Computed values

With r2SCAN meta-GGA, we obtain for B1 tin carbide (remark: doubtful: it includes the strain energy of another functional's geometry) an energy relative to the Imm2 phase of 178.0 meV atom⁻¹. Calculations on magnesium metasilicate in Imm2 (initial space group Cm) with PBE+D3 yield an energy relative to the Imm2 phase of 0.00 meV atom⁻¹. Calculations on 4H-silicon carbide (initial symmetry P63mc, configuration 2) with non-SCC DFTB (tight binding) yield an energy relative to the Imm2 phase of -590.5 meV atom⁻¹. With PET-OMAD-S (machine-learned potential), we obtain for SnSi2 in Fm-3m an energy relative to the Imm2 phase of 592.9 meV atom⁻¹. Calculations on BaCaZr2O6 in Cmmm with r²SCAN+D3(BJ) yield an energy relative to the Imm2 phase of 36.81 meV atom⁻¹. With vdW-DF, we obtain for CaSrSn2Se6 in Fm-3m (remark: doubtful: it includes the strain energy of another functional's geometry) an energy relative to the Imm2 phase of 272.0 meV atom⁻¹.